First-principles data

| formula | system | method | remark | ²H quadrupolar coupling constant (C_Q) [MHz] | EFG asymmetry parameter η |
|---|---|---|---|---|---|
| amorphous InGaZnO4 of low density (4.75 g/cm³) | H atom (neighbours Zn at 1.73 Å (which has 3 O), In at 1.87 Å (3 O); nearest O at 2.65 and 2.69 Å) at an O vacancy holding one H (charge +1; as H on metal; the missing O was bonded to 2 In and 1 Ga; nearest metals Ga at 1.9 Å, In at 2.4 Å, In at 2.9 Å, Zn at 3.3 Å and Zn at 4.0 Å) | LAK on r²SCAN geometries | such values missed their lab check, which had only other elements; a learned potential made the glass | 0.052 | 0.55 |